InGa2N3 [P3m1] by HSE03 -> calculated min. direct gap 1.292 eV
PtPdGe2 [Pmc21], +3% uniaxial strain along [001] by optB88-vdW -> density of electronic states g(E) within roughly 0.2 eV on either side of the Fermi level 0.269 states/eV per atom
InAl2N3 [P3m1], -1.5% biaxial strain in the (0001) plane by DFT (PBEsol) -> strain energy per atom 6.705 meV/atom, mean in-plane stress σ_∥ (positive = tensile) -5.912 GPa
SmH3O3 [P6_3/m] by PET-OMat-S (machine-learned potential) -> average volume per atom 9.4 Å³/atom